Computed values

Ag$_{2}$HgGeTe$_{2}$Se$_{2}$ [C2]
functional: HSE06 hybrid DFT
calculated min. direct gap: 0.58 eV
calculated SOC-corrected band gap: 0.43 eV

Cu12SnSi5O18 [P1], no spin
functional: B3LYP
volume per atom: 13.9 A^3/atom

CuBeGa2Si3BN8 [Pc]
functional: HSE06 hybrid DFT
volume per atom: 9.2 A^3/atom

ZnIn$_{2}$GeN$_{4}$ [Pna2$_{1}$]
functional: DD-RSH-CAM with spin-orbit coupling
calculated E$_{gap}$: 1.70 eV

(0001)-oriented Ti$_{3}$Ta$_{2}$Ir$_{3}$O surface [P6$_{3}$/mcm]
functional: DFT (PBEsol)
γ$_{surf}$: 2.40 J/m^2

Li$_{2}$TaNbO$_{4}$ [Pmma], H interstitial (H$_\text{i}$)
functional: r²SCAN+rVV10, against HSE06's band edges
E$_{C}$ − E$_{D}$: 1.02 eV
acceptor level above the VBM: 1.90 eV
ionization energy of the deepest defect level, measured from the nearer band edge: 1.02 eV

SmAlO$_{3}$ perovskite
functional: DD-r²SCANH
remark: 4f levels left out
calculated E$_{gap}$: 7.28 eV

AlSiNTe$_{2}$ [P3m1]
functional: r²SCAN+rVV10
bulk modulus B: 30 GPa

K4NaInS4 [I222]
functional: r²SCAN+rVV10
ΔH$_{f}$: -1.29 eV/atom

Ba$_{2}$W$_{3}$S$_{8}$ [P321]
functional: r²SCAN+rVV10, with faces that a learned potential relaxed and DFT didn't
5 nm particle formation energy from slabs optimized with a machine learning potential rather than DFT: -1.159 eV/atom

(001)-oriented Ti$_{2}$Sb$_{3}$S$_{4}$ surface [P$\bar{1}$]
functional: r²SCAN+D4
γ$_{surf}$: 0.14 J/m^2

HfGeO$_{4}$ [I4$_{1}$/amd]
functional: r2SCAN meta-GGA
hole self-trapping energy: 0.55 eV
STH level depth: 1.69 eV

LaPaO$_{4}$ [R$\bar{3}$m]
functional: r2SCAN meta-GGA
ΔH$_{f}$: -3.99 eV/atom

Li$_{2}$GeSe$_{2}$S [Cmc2$_{1}$], start: r²SCAN
functional: GW (G0W0@r²SCAN)
calculated E$_{gap}$: 3.48 eV

Sr$_{3}$PbSe$_{3}$S [Pm$\bar{3}$m]
functional: r²SCAN+rVV10
hydrogenic donor binding energy: 2.1 meV
donor Bohr radius: 65.9 Å
static dielectric constant for point-charge screening: 49.8

Pr$_{3}$Al$_{3}$V$_{2}$O$_{12}$ [Ia$\bar{3}$d]
functional: HSE06 hybrid DFT
remark: 4f levels left out
calculated min. direct gap: 3.20 eV